Calculated properties

B2PN [Pm] by LDA (remark: doubtful: it includes the strain energy of another functional's geometry) => energy relative to the Amm2 order 9.837 meV/atom